DFT results

When H2 adsorbed on a full inhibitor layer of HCOOH (bound by HCOOH + OH* → CHO2* + H2O; 1.4 per nm²) on methylated a-SiO2 (SiOCH model) with 2.8 Si-CH3 and 1.4 OH per nm² (1.45 nm² cell) is calculated with transition-state theory on r2SCAN+rVV10 (remark: this method missed its lab check on layers' densities and losses; one patch of a glass that a learned potential made; the slab may have a lower form), the lg(A/s⁻¹) for desorption of the undissociated molecule, T = 250 °C is 12.1, the log10[k_des,mol (s⁻¹)] at 150 °C is 12.3, the log10[k_des,mol (s⁻¹)] at 250 °C is 12.3, the log10[k_des,mol (s⁻¹)] at 350 °C is 12.2 and the log10[k_des,mol (s⁻¹)] at 450 °C is 12.2.